DFT results

crystal  symmetry  theory  coherence fraction κ<sub>C</sub>/(κ<sub>P</sub> + κ<sub>C</sub>) at 300 K from r2SCAN BTE calculations [%]  κ<sub>L</sub> anisotropy (max/min) at 300 K from the r²SCAN phonon BTE  minimum over directions of the lattice thermal conductivity κ<sub>l</sub> at 300 K from r2SCAN Boltzmann transport [W/mK]  average phonon linewidth-to-frequency ratio at 300 K from the Boltzmann transport equation with r2SCAN [%]  average lattice thermal conductivity at 300 K (r2SCAN+rVV10) [W/mK]
CaGa2Te4  Cccm  Boltzmann equation in r²SCAN+rVV10  6.64  2.07  1.09  2.51  1.48